First-principles data

1. amorphous Al2O3 film surface with an areal OH density of 7.2/nm², reaction O-H* + MoO2Br2 → O-MoO2Br* + HBr at a full inhibitor layer of aniline (bound by aniline + OH* → C6H6N* + H2O; 4.5 per nm²), less one molecule per cell,, 1.11 nm² cell: HSE06-D3(BJ)//r2SCAN+rVV10 (remark: not checked against measurements; one patch of a glass that a learned potential made; the slab has a lower form) reaction energy (from the separated reactants to the separated products) 0.57 eV
2. the reaction CHC(CF3)O* → CHC(CF2)O* + F* on Cu(111): RPBE//rev-vdW-DF2 (remark: not checked against measurements) reaction energy (each species adsorbed separately) 1.05 eV
3. cyclo[CH(SiH2)CHCHCHCH]* + * → cyclo[CH(SiH)CHCHCHCH]* + H* on CoSi(100) (Co/Si-terminated): rev-vdW-DF2 (remark: not checked against measurements) reaction energy (each species adsorbed separately) 0.32 eV
4. Si(100)-(2×1), with one H on each dimer atom, reaction Si-H* + TiI4 → Si-I* + TiHI3, 1.18 nm² cell: r2SCAN+rVV10 (remark: not checked against measurements) reaction energy (from the separated reactants to the adsorbed products) 0.22 eV, reaction energy (from the separated reactants to the separated products) 0.93 eV, desorption energy of the gaseous product 0.71 eV
5. pristine Ru(0001), reaction [C6H6N]* + Ru(PhEt)(Et-chd) → [C6H6N]Ru(PhEt)* + Et-chd (Ru(PhEt)(Et-chd) = (1-ethyl-1,4-cyclohexadiene)(ethylbenzene)ruthenium) at a full inhibitor layer of aniline (bound by aniline → C6H6N* + ½ H2; 1.9 per nm²), less one molecule per cell,, 1.57 nm² cell: rev-vdW-DF2//r2SCAN+rVV10 (remark: not checked against measurements) reaction energy (from the separated reactants to the separated products) -1.32 eV
6. Si0.5Ge0.5(100)-2×1 with one Cl saturating the dangling bond of each dimer atom, etch step (*Ge)SiCl3 → *GeCl + SiCl2(g) (SiCl2 leaving; once the site has reacted with 2 HCl), at the Si that starts bonded to Cl at 2.03, Cl at 2.03, Cl at 2.04 and Ge at 2.43 Å, whose 2.03 Å bond breaks, whose 2.43 Å bond breaks, 1.22 nm² cell: RPBE//r2SCAN+rVV10 (remark: not checked against measurements; includes the strain of a crowded layer; may include the relief of strain in an etched pit; one random arrangement of the alloy) reaction energy (to the adsorbed products, before desorption) 0.71 eV
7. (111) surface of germanium with every outermost atom terminated by a single chlorine atom, etch step (*Ge)3GeCl + NH3(g) → (*Ge)3Ge(NH2) + HCl(g) (NH3 replacing Cl), 1.25 nm² cell: HSE06-D3(BJ)//r2SCAN+rVV10 with a ωB97M-V cluster correction (remark: not checked against measurements; other bonds change too) reaction energy (from the separated reactants to the separated products) 0.58 eV, reaction energy (from the separated reactants to the adsorbed products, before desorption) 0.36 eV, desorption energy of the gaseous product 0.22 eV
8. dissociation of adsorbed RhHCl2 into adsorbed RhCl2 and H on Rh(111): optB88-vdW//rev-vdW-DF2 (remark: this method puts whole depositions too far uphill) reaction energy (each species adsorbed separately) -0.14 eV
9. SiIOH* → SiOH* + I* on the Si-terminated (10-11) surface of hexagonal MoSi2: r2SCAN+rVV10//rev-vdW-DF2 (remark: not checked against measurements; the surface itself rearranges) reaction energy (each species adsorbed separately) -0.61 eV
10. amorphous Al2SiO5 network, reaction Si-O + HF → Si-F + H-O of one molecule with one Si-O bond, at one 1.7 Å bond picked as typical, with the attacked Si bonded to 4 O, and the leaving O to 2 Si and 1 Al at angles of 92° and 139° to the bond: r2SCAN+rVV10 (remark: this method missed its lab check on reaction energies; a learned potential made the glass; other bonds change too; the search is unsure in glasses with a metal; includes a lasting rearrangement of the glass) reaction energy (from the free gas and the empty glass, negative if favourable) -0.17 eV
11. breakdown of SiHCH3 already adsorbed on Ni/Si-terminated NiSi(111) into CH3* and SiH*: RPBE//rev-vdW-DF2 (remark: not checked against measurements) reaction energy (each species adsorbed separately) -0.82 eV
12. amorphous Si3N4 with 4.3 NH2 and 4.3 NH per nm², reaction N-H* + HfCp(NMe2)3 → N-Hf(C5H5)(NMe2)2* + HNMe2 (HfCp(NMe2)3 = (cyclopentadienyl)tris(dimethylamido)hafnium) at a full inhibitor layer of CF3COOH (bound by CF3COOH + NH2* → C2O2F3* + NH3; 3.4 per nm²), less one molecule per cell,, 1.16 nm² cell: optB88-vdW//r2SCAN+rVV10 (remark: not checked against measurements; its edge-sharing tetrahedra may be unusually reactive; one patch of a glass that a learned potential made; the slab has a lower form) reaction energy (from the separated reactants to the adsorbed products) 0.24 eV, reaction energy (from the separated reactants to the separated products) -0.28 eV
13. amorphous Ta2O5 with 4.7 OH per nm², reaction C5H13O2Si* + H* → C3H8 + C2H6O2Si* at a full inhibitor layer of trimethoxy(propyl)silane (bound by Si(nPr)(OMe)3 + H* → SiC5H13O2* + CH4O; 1.6 per nm²), 1.27 nm² cell: HSE06-D3(BJ)//r2SCAN+rVV10 (remark: r2SCAN+rVV10 missed its lab check on layers' densities and losses; one patch of a glass that a learned potential made; the gaseous product is hardly bound there; the slab has a lower form) reaction energy (to the adsorbed products) 1.36 eV
14. scission of surface-bound Si(CH3)3 into surface-bound Si(CH3)2 and CH3 on W(110): rev-vdW-DF2 (remark: not checked against measurements) reaction energy (each species adsorbed separately) -0.51 eV
15. OH-covered a-SiO2 with 4.1 OH nm⁻², reaction O-H* + O-SiH2(NHtBu)* → (O)2SiH2* + tBuNH2 (later ligand exchange; following O-H* + SiH2(NHtBu)2 → O-SiH2(NHtBu)* + tBuNH2; the grafted Si is bonded to one O of the surface), 1.45 nm² cell: ωB97M-V//r2SCAN+rVV10 (remark: not checked against measurements; may be largely strain; one patch of a glass that a learned potential made) reaction energy (to the separated products) 0.80 eV, reaction energy (to the adsorbed products, before desorption) 0.04 eV, desorption energy of the gaseous product 0.75 eV
16. the reaction Ni(tmeda)* → Ni* + tmeda* on Ni-terminated δ-Ni2Si(100) (axes b < a < c), tmeda: tetramethylethylenediamine: rev-vdW-DF2 (remark: this method puts whole depositions too far uphill) reaction energy (each species adsorbed separately) 0.05 eV
17. reaction SiF* + H* → HF* + Si* on Si/Ti-terminated C54-TiSi2(131) (axes a < b < c): RPBE//rev-vdW-DF2 (remark: not checked against measurements) reaction energy (each species adsorbed separately) 0.50 eV
18. reaction NiO(EtCp)* → Ni(EtCp)* + O* on Ni(111): RPBE//rev-vdW-DF2 (remark: this method puts whole depositions too far uphill) reaction energy (each species adsorbed separately) -0.24 eV
19. the reaction Al(N(CH3)2)2* → Al(N(CH3)2)* + N(CH3)2* on Al-terminated θ-CuAl2(001): rev-vdW-DF2 (remark: this method puts whole depositions too far uphill) reaction energy (each species adsorbed separately) 0.31 eV
20. splitting of chemisorbed CH3NH into adsorbed CH2NH and a hydrogen adatom on Al-terminated RuAl(100): r2SCAN+rVV10//rev-vdW-DF2 (remark: not checked against measurements) reaction energy (each species adsorbed separately) 0.87 eV
21. the reaction SiBr2Cl2* → SiBrCl2* + Br* on Si-terminated tetragonal WSi2(112): optB88-vdW//rev-vdW-DF2 (remark: not checked against measurements) reaction energy (each species adsorbed separately) -1.62 eV
22. borosilicate glass (Si30B8O72 model, Si:B = 15:4), reaction B-O + HF → B-F + H-O of one molecule with one B-O bond, at one 1.36 Å bond picked as typical, with the attacked B bonded to 3 O, and the leaving O to 1 B and 1 Si at an angle of 145° to the bond: rev-vdW-DF2 on r2SCAN+rVV10 geometries (remark: the same calculation in r2SCAN+rVV10 missed its lab check on reaction energies; the glass is a bond-switching model; the attacked bond doesn't fully break) reaction energy (from the free gas and the empty glass, negative if favourable) -0.15 eV
23. elementary step SiH2I2* → SiH2I* + I* on the Si-terminated (011) surface of IrSi (axes b < a < c): optB88-vdW//rev-vdW-DF2 (remark: not checked against measurements) reaction energy (each species adsorbed separately) -1.77 eV
24. Al–CH3CH(CH2)CH3 bond scission in Al(CH3CH(CH2)CH3)2F* yielding Al(CH3CH(CH2)CH3)F* and CH3CH(CH2)CH3* on the Al/Ni-terminated NiAl(110) slab: r2SCAN+rVV10//rev-vdW-DF2 (remark: this method puts whole depositions too far uphill) reaction energy (each species adsorbed separately) 0.09 eV
25. dissociation of adsorbed CHCHO into adsorbed C2H2 and O on Ir(111): optB88-vdW//rev-vdW-DF2 (remark: not checked against measurements) reaction energy (each species adsorbed separately) -0.01 eV
26. step in which adsorbed IrF6 and adsorbed AlH3 react to give adsorbed IrF5 and adsorbed AlH3F on Al/Ir-terminated IrAl(110): r2SCAN+rVV10//rev-vdW-DF2 (remark: this method puts whole depositions too far uphill; the surface itself rearranges; a bond is so stretched that an adsorbate may be little more than its pieces) reaction energy (each species adsorbed separately) -3.18 eV
27. CHOH(a) → HCO(a) + H(a) on CoAl(110)-Al/Co: rev-vdW-DF2 (remark: not checked against measurements) reaction energy (each species adsorbed separately) -1.12 eV
28. dissociation of adsorbed MoO2Br2 into adsorbed MoO2Br and Br on Mo(321): RPBE//rev-vdW-DF2 (remark: this method puts whole depositions too far uphill) reaction energy (each species adsorbed separately) -0.68 eV
29. reaction Ti(N(CH3)2)3(Cp)* → Ti(N(CH3)2)3* + (Cp)* on Si-terminated TiSi(210) (axes b < c < a): r2SCAN+rVV10//rev-vdW-DF2 (remark: this method puts whole depositions too far uphill) reaction energy (each species adsorbed separately) -1.59 eV
30. clean In2O3(111), bixbyite (D5_3) structure, ligand transfer O* + TiF4 → O-TiF3* + F*, which hands F to a top In atom (originally bonded to 5 O), 1.78 nm² cell: r2SCAN+rVV10 (remark: not checked against measurements; the ligand ends on another atom) reaction energy (from the separated reactants to the product) -1.57 eV, reaction energy (from the separated reactants to the product, at the best site found) -2.08 eV
31. pristine Pt(111), reaction HfCpCl3 → Hf(C5H5)Cl2* + Cl* (HfCpCl3 = trichloro(cyclopentadienyl)hafnium), 1.07 nm² cell: rev-vdW-DF2//r2SCAN+rVV10 (remark: not checked against measurements; its electronic state is in doubt) reaction energy (from the separated reactants to the adsorbed products) -1.56 eV
32. the reaction Al(CH3CH(CH2)CH3)3Cl* + Ti(CH3)Cl2* → Al(CH3CH(CH2)CH3)2Cl* + Ti(CH3CH(CH2)CH3)(CH3)Cl2* on Al-terminated Al3Ti(110): optB88-vdW//rev-vdW-DF2 (remark: this method puts whole depositions too far uphill) reaction energy (each species adsorbed separately) -0.42 eV